HSE06 on r2SCAN geometries predicts that an O atom (bonded to 1 In, 1 Ga and 1 Zn; 4.00 Å from the defect) at interstitial H (charge +1; as a hydroxyl; nearest metals Zn at 2.2 Å, Zn at 2.6 Å, Ga at 2.7 Å, Ga at 2.8 Å and In at 2.9 Å) in In-Ga-Zn oxide (amorphous, 1:2:1 metal atomic ratio) (remark: such values missed their lab check; a learned potential made the glass) has a C_Q(¹⁷O) of 3.32 MHz. RPBE gives Cu diffusion in bulk fcc Ir (remark: the same calculation in r2SCAN missed its lab check) an energy of substitutional Cu above the most favourable Cu configuration there of 0.00 eV and an E(Cu_Ir + V_Ir pair) − E(most stable Cu state there) of 1.57 eV. DFT-PBEsol gives an isolated Ge adatom on Ag(100) (remark: not checked against measurements) an Ead, free-atom reference (negative for exothermic adsorption) of -3.996 eV. r2SCAN+rVV10 predicts that the reaction Hf(NH2)* + F* + NH3(g) → Hf(NH2)2* + HF(g) at a top Hf atom (originally bonded to 6 F) on HfF4(100) (1.52 nm² cell) (remark: not checked against measurements) has a ΔE of ligand uptake of 0.90 eV. CCSD(T)//ωB97X-D3(BJ) gives the gas-phase dissociative ionization e⁻ + TaCl3(OEt) → TaCl3 + OEt⁺ (rearranged) + 2 e⁻ (remark: not checked against measurements; a ground state's spin is unsure) a thermodynamic energy threshold E_thr at 0 K of 10.87 eV. DFT-r2SCAN predicts that near-interfacial V_O defect containing 2 added H atoms, a-La2O3 on a-SiO2 (1.6 Å into the amorphous SiO2 from interface 1) (remark: one site in one model; the defect moves or rebonds away from this site; the passivant doesn't stay bonded at the defect; an unsure charge correction; its depth differs with its charge; not checked against measurements) has an Eb relative to 2 free H atoms (positive if bound), EF at the VBM of a-La2O3 of 9.76 eV and an EB (positive = exothermic binding) from 2 atomic H, midgap EF in a-La2O3 of 6.03 eV. r2SCAN+rVV10 gives antipolar orthorhombic (Pbca) ZrO2 with Al on 12.5% of the cation sites and compensating vacancies on 3.12% of the O sites (clamped to the polar phase's (001) plane at +2% biaxial strain, in its own lowest orientation, one quasi-random Zr28Al4O62 cell) (remark: not checked against measurements) a pseudocubic short-axis length of 4.929 Å, a middle pseudocubic lattice parameter of 5.127 Å and a length of the longest pseudocubic cell edge of 5.348 Å. LC-ωPBE-D3(BJ)/SMD//B3LYP-D4 with no outer waters predicts that the aqueous conversion of [Bi(C2HO4)(H2O)6]²⁺ (dodecahedral, singlet, ligand bound by 2 carboxyl O, protonated at carboxyl O) to [Bi(C2HO4)(H2O)7]²⁺ (dodecahedral, singlet, ligand bound by 1 carboxyl O, protonated at carboxyl O) (balanced by liquid water; ligand, in any protonation state: oxalate) (remark: not checked against measurements) has a standard Gibbs energy change (ΔG°, 25 °C) of 25.8 kJ mol⁻¹. HSE06-D3(BJ)//r2SCAN+rVV10 gives the etch step (*O)3Si(NH2) + HF(g) + H2O(g) → (*O)3SiF + H2O(g) + NH3(g) (HF replacing NH2, with H2O as the proton's relay) on α-cristobalite SiO2(101) slab terminated by 4.9 single Si–OH groups per nm² of surface (1.63 nm² cell) (remark: r2SCAN+rVV10 missed its lab check on barriers; a higher saddle may lie on the way; a proton is already shared or passed in the adsorbed state; other bonds change too) an energy barrier from the adsorbed reactants to the transition state of 0.87 eV. binary-encounter-Bethe (BEB) theory on G0W0 levels//ωB97X-D3(BJ) gives gaseous B(OMe)2 (name: dimethoxoboron) (remark: not checked against measurements) a total electron ionization cross section at 10 eV of 0.203 Å², a total electron ionization cross section at 12 eV of 0.462 Å², a total electron ionization cross section at 15 eV of 1.32 Å², a total electron ionization cross section at 20 eV of 3.47 Å², a total electron ionization cross section at 30 eV of 7.02 Å² and a total electron ionization cross section at 50 eV of 10.2 Å². r2SCAN+rVV10//rev-vdW-DF2 predicts that the reaction TiF2* → TiF* + F* on Al-terminated γ-TiAl(110) precovered with 17.5 Al per nm² (1.37 nm² cell) (remark: this method puts whole depositions too far uphill; the slab's lower magnetic state isn't used) has a reaction energy with each species adsorbed separately of 0.10 eV. DFT-HSE06 gives a Mn_{Ba} center in tetragonal perovskite barium metatitanate (remark: the perfect host is probably unstable at 0 K; less sure for a partly filled d or f shell; the host's gap is unsure; this method missed its lab check) a (+1/0) CTL above the VBM of 2.23 eV and a (+1/0) CTL below the CBM of 1.12 eV.